DFT results

Calculations on Cu2La2SbP [P-6m2] (on the lattice of La2Pt2SbP) with HSE06 yield a theoretical band gap of 0.00 eV.